{"compound": "orthorhombic Sc5InN6(0 1 0) slab", "space_group": "Cmmm, no. 65", "system": "20.5 Å film", "method": "MACE-MPA-0 (machine-learned potential)", "surface energy [J/m2]": 1.39}